DFT results

harmonic transition-state theory on rev-vdW-DF2 run on the reaction CH3CH2I* → CH2CH2I* + H* on Ru(0001) precovered with 4.9 C2H5 per nm², 1.02 nm² cell (remark: this method missed its lab check on clean surfaces' barriers; an adsorbed state may be short-lived; the layer has a lower arrangement that the search missed; the barrier may be too high, as the path starts above the reactants' lowest state; the search may have missed a lower arrangement of the layer) finished: log10 of the reverse rate constant in s⁻¹ at 300 °C, per site at unit coverages = 7.7
harmonic transition-state theory on rev-vdW-DF2 run on the reaction Mo(CO)5* → Mo(CO)4* + CO* on Mo/Si-terminated tetragonal MoSi2(110) (remark: this method missed its lab check on barriers; a ligand is bound by another atom than usual; the barrier may be far too high, as the path may not begin at the reactant's lowest pose; no saddle, as the path falls straight to the products) finished: log10 of the reverse rate constant in s⁻¹ at 300 °C, per site at unit coverages = 0.5
harmonic transition-state theory on r2SCAN+rVV10//rev-vdW-DF2 run on decomposition of SiH3CH3* to CH3* + SiH3* on t-WSi2(112) with Si termination and a precoverage of 18.5 W/nm², lateral cell area: 1.24 nm² (remark: the same calculation in rev-vdW-DF2 missed its lab check on clean surfaces' barriers; an adsorbed state may be short-lived; the layer is metastable; only an estimate, as no saddle converged; further bonds break past the saddle) finished: log10 of the reverse rate constant in s⁻¹ at 300 °C, per site at unit coverages = 2.9
harmonic transition-state theory on r2SCAN+rVV10//rev-vdW-DF2 run on the reaction SiH2Cl2* → SiHCl2* + H* on Si-terminated CoSi2(111) precovered with 2.7 Me-amd per nm², 1.49 nm² cell, Me-amd: N,N'-dimethylacetamidinate (remark: the same calculation in rev-vdW-DF2 missed its lab check on clean surfaces' barriers; the layer rearranges into a lower form than its reference; the layer has a lower arrangement that the search missed) finished: log10 of the reverse rate constant in s⁻¹ at 300 °C, per site at unit coverages = 4.1
harmonic transition-state theory on r2SCAN+rVV10//rev-vdW-DF2 run on reaction Si2H6* → 2 SiH3* on Co/Si-terminated CoSi(100) precovered with 1.9 (Cp) per nm², lateral cell area: 1.56 nm² (remark: the same calculation in rev-vdW-DF2 missed its lab check on clean surfaces' barriers; the slab's lower magnetic state isn't used) finished: log10 of the reverse rate constant in s⁻¹ at 300 °C, per site at unit coverages = 4.0, log10 of the reactive sticking probability at 300 °C, assuming no blocking by the layer = 0.0
harmonic transition-state theory on rev-vdW-DF2 run on reaction Ir(Cp)* + O* → Ir(cyclo[CCHCHCHCH])* + OH* on Ir(100) (remark: this method missed its lab check on barriers; an adsorbate's ring lies on the surface, and has nearly left its metal) finished: log10 of the reverse rate constant in s⁻¹ at 300 °C, per site at unit coverages = 2.6
harmonic transition-state theory on rev-vdW-DF2 run on reaction NiCl2* + H* → NiCl* + HCl* on Si-terminated NiSi2(111) precovered with 7.8 H per nm², lateral cell area: 1.15 nm² (remark: this method missed its lab check on clean surfaces' barriers; an adsorbed state may be short-lived; the layer rearranges into a higher form than its reference, and a lower one may exist) finished: log10 of the reverse rate constant in s⁻¹ at 300 °C, per site at unit coverages = 5.2
harmonic transition-state theory on optB88-vdW//rev-vdW-DF2 run on reaction Rh(cyclo[CCHCHCHCH])* → Rh* + cyclo[CCHCHCHCH]* on Si-terminated MnP-type RhSi(011) (axes b < a < c) precovered with 15.2 Si per nm², lateral cell area: 1.58 nm² (remark: the same calculation in rev-vdW-DF2 missed its lab check on clean surfaces' barriers; the saddle has no imaginary mode on a rigid slab; the surface itself rearranges) finished: log10 of the reverse rate constant in s⁻¹ at 300 °C, per site at unit coverages = 5.9
harmonic transition-state theory on optB88-vdW//rev-vdW-DF2 run on the reaction NbHCp2* → NbCp2* + H* on Si-terminated NbSi2(10-12) (remark: the same calculation in rev-vdW-DF2 missed its lab check on barriers; an adsorbate's ring lies on the surface, and has nearly left its metal; the surface itself rearranges; the barrier may be far too high, as the path may not begin at the reactant's lowest pose) finished: log10 of the reverse rate constant in s⁻¹ at 300 °C, per site at unit coverages = 6.2
harmonic transition-state theory on r2SCAN+rVV10//rev-vdW-DF2 run on reaction cyclo[CH(SiI3)CHCHCHCH]* → cyclo[CH(SiI2)CHCHCHCH]* + I* on Ni/Si-terminated NiSi(010) (axes b < a < c) (remark: the same calculation in rev-vdW-DF2 missed its lab check on barriers; a bond is so stretched that an adsorbate may be little more than its pieces) finished: log10 of the reverse rate constant in s⁻¹ at 300 °C, per site at unit coverages = -6.7
harmonic transition-state theory on r2SCAN+rVV10//rev-vdW-DF2 run on the reaction SiH2I2* → SiHI2* + H* on Si-terminated Mo3Si(110) precovered with 3.0 CO per nm², 1.35 nm² cell (remark: the same calculation in rev-vdW-DF2 missed its lab check on clean surfaces' barriers) finished: log10 of the reverse rate constant in s⁻¹ at 300 °C, per site at unit coverages = 10.2, log10 of the reactive sticking probability at 300 °C, assuming no blocking by the layer = 0.0
harmonic transition-state theory on r2SCAN+rVV10//rev-vdW-DF2 run on CH3CCH2* → CH3CCH* + H* on Si/Ti-terminated Ti5Si3(0001) (remark: the same calculation in rev-vdW-DF2 missed its lab check on barriers; run without spin, with rev-vdW-DF2's change with spin added; the program warned about an electronic state; no saddle, as the path falls straight to the products) finished: log10 of the reverse rate constant in s⁻¹ at 300 °C, per site at unit coverages = -5.0
harmonic transition-state theory on r2SCAN+rVV10//rev-vdW-DF2 run on Co(N,N,N',N'-tetramethylethylenediamine)(C2H5)Cl* + H* → Co(N,N,N',N'-tetramethylethylenediamine)Cl* + C2H6* on Co(0001), tmeda: tetramethylethylenediamine (remark: the same calculation in rev-vdW-DF2 missed its lab check on barriers; a pose with a barely broken bond is lower; its magnetic state may differ from rev-vdW-DF2's; the barrier may be far too high, as the path may not begin at the reactant's lowest pose; further bonds break past the saddle) finished: log10 of the reverse rate constant in s⁻¹ at 300 °C, per site at unit coverages = -8.1
harmonic transition-state theory on r2SCAN+rVV10//rev-vdW-DF2 run on reaction Rh(CH2CHCHCH2)(Cp)* → Rh(Cp)* + CH2CHCHCH2* on Rh(211) (remark: the same calculation in rev-vdW-DF2 missed its lab check on barriers; an adsorbate's ring lies on the surface, and has nearly left its metal; DFT didn't follow the whole path; the slab's lower magnetic state isn't used) finished: log10 of the reverse rate constant in s⁻¹ at 300 °C, per site at unit coverages = 0.0
harmonic transition-state theory on RPBE//rev-vdW-DF2 run on Al(CH3)3* dissociation to Al(CH3)2* and CH3* on the Al-terminated RuAl(100) surface at a precoverage of 22.3 Ru nm⁻², lateral cell area: 1.07 nm² (remark: the program warned about an electronic state; an adsorbed state may be short-lived; the surface itself rearranges; the layer rearranges into a lower form than its reference; the layer has a lower arrangement that the search missed; the layer is metastable; no saddle was found on the path) finished: log10 of the reverse rate constant in s⁻¹ at 300 °C, per site at unit coverages = 8.4
harmonic transition-state theory on RPBE//rev-vdW-DF2 run on reaction of adsorbed Al(CH3CH(CH2)CH3)3 with adsorbed CuCl to Al(CH3CH(CH2)CH3)3Cl* + Cu* on η2 phase CuAl(001), Al/Cu-terminated, axes b < c < a (remark: only an estimate, as no saddle converged) finished: log10 of the reverse rate constant in s⁻¹ at 300 °C, per site at unit coverages = -4.2